Computed values

Formula	Space group	Method	Result
MnS2	C2/m	r2SCAN + spin-orbit coupling	orbital magnetic moment of manganese with spins along the b axis 0.003 μ_B; Mn orbital magnetic moment (spin quantization axis along [0.02 0 1]) 0.003 μ_B
CaTaNi$_{10}$	Pmmm, no. 47	r2SCAN + spin-orbit coupling	tantalum orbital moment m$_{orb}$ for S ∥ a 0.006 μ_B; orbital moment of Ta for c-axis magnetisation 0.000 μ_B
CrHfN	P4/nmm	r2SCAN + spin-orbit coupling	orbital moment of Cr for c-axis magnetisation -0.019 μ_B; chromium orbital moment m$_{orb}$ for S ∥ a -0.008 μ_B; hafnium orbital moment m$_{orb}$ for S ∥ a -0.014 μ_B
Sc6VBi2	P-62m	r2SCAN + spin-orbit coupling	orbital moment of Bi for c-axis magnetisation 0.006 μ_B; bismuth orbital moment m$_{orb}$ for S ∥ a 0.008 μ_B
MoFeCoNi	I$\bar{4}$m2, no. 119	r2SCAN + spin-orbit coupling	orbital moment of Mo for c-axis magnetisation 0.019 μ_B; molybdenum orbital moment m$_{orb}$ for S ∥ a 0.007 μ_B; iron orbital moment m$_{orb}$ for S ∥ a 0.044 μ_B
Fe$_5$B$_2$P	I4/mcm, no. 140	r2SCAN + spin-orbit coupling	orbital moment of B for c-axis magnetisation -0.002 μ_B; orbital moment of P for c-axis magnetisation -0.003 μ_B; boron orbital moment m$_{orb}$ for S ∥ a -0.003 μ_B; phosphorus orbital moment m$_{orb}$ for S ∥ a -0.001 μ_B
Fe$_2$Co$_4$AlSi	R$\bar{3}$m, no. 166	r2SCAN + spin-orbit coupling	orbital moment of Fe for c-axis magnetisation 0.043 μ_B; orbital moment of Al for c-axis magnetisation -0.002 μ_B; orbital moment of Si for c-axis magnetisation -0.003 μ_B; iron orbital moment m$_{orb}$ for S ∥ a 0.043 μ_B; aluminum orbital moment m$_{orb}$ for S ∥ a -0.002 μ_B; silicon orbital moment m$_{orb}$ for S ∥ a -0.003 μ_B
orthorhombic LaFeO3	Pnma	r2SCAN + spin-orbit coupling	orbital moment of Fe for c-axis magnetisation 0.018 μ_B; orbital magnetic moment of iron with spins along the b axis 0.018 μ_B
Fe5GaP	P4/mmm	r2SCAN + spin-orbit coupling	orbital moment of Ga for c-axis magnetisation -0.002 μ_B; gallium orbital moment m$_{orb}$ for S ∥ a -0.001 μ_B
FeNiAs	P4/nmm, no. 129	r2SCAN + spin-orbit coupling	orbital moment of Fe for c-axis magnetisation 0.045 μ_B; iron orbital moment m$_{orb}$ for S ∥ a 0.043 μ_B
BaCrF$_4$	C2/m, no. 12	r2SCAN + spin-orbit coupling	Cr orbital magnetic moment (spin quantization axis along [1 0 −0.72]) -0.031 μ_B; orbital magnetic moment of chromium with spins along the b axis -0.010 μ_B
TaCo$_2$Rh	P4/mmm, no. 123	r2SCAN + spin-orbit coupling	orbital moment of Ta for c-axis magnetisation -0.015 μ_B; orbital moment of Rh for c-axis magnetisation -0.008 μ_B; tantalum orbital moment m$_{orb}$ for S ∥ a -0.013 μ_B
MnCu$_3$	Pm$\bar{3}$m, no. 221	r2SCAN + spin-orbit coupling	orbital moment of Mn for c-axis magnetisation 0.010 μ_B; manganese orbital moment m$_{orb}$ for S ∥ a 0.011 μ_B
KGeVTe$_3$	P2$_1$/m, no. 11	r2SCAN + spin-orbit coupling	V orbital magnetic moment (spin quantization axis along [−0.03 0 1]) -0.004 μ_B
EuGa$_2$As$_2$O$_7$	R32, no. 155	r2SCAN + spin-orbit coupling	orbital moment of Eu for c-axis magnetisation -0.015 μ_B; europium orbital moment m$_{orb}$ for S ∥ a -0.010 μ_B
BiFeO3	Pm	r2SCAN + spin-orbit coupling	Fe orbital magnetic moment (spin quantization axis along [1 0 −0.05]) 0.020 μ_B; orbital magnetic moment of iron with spins along the b axis 0.019 μ_B